Simulation summary

[HISS] Ge dangling bond back-bonded to three Ge atoms near the nitrided GeO2/Ge(001) interface, distance from interface 1 into the Ge: 0.9 Å (remark: one site in one model; the same calculation in HSE06 failed its lab check on Si and SiC): ε(0/-1) − E_VBM, Ge = 0.27 eV
[r2SCAN meta-GGA] missing O atom near the interface of an Al2O3 film on Ge(001), 1.4 Å into the amorphous Al2O3 film, measured from interface 1 (top (001) surface of Ge in contact with Al2O3), mixed-coordination site (1 Al, 1 Ge) (remark: one site in one model; a metastable level in HSE06; includes a wider rearrangement of the stack; the carrier is trapped on other atoms nearby; not converged with the cell's size; a lower structure may be missing; the same calculation in HSE06 missed its lab check): ε(+2/+1) − E_VBM, Ge = 0.18 eV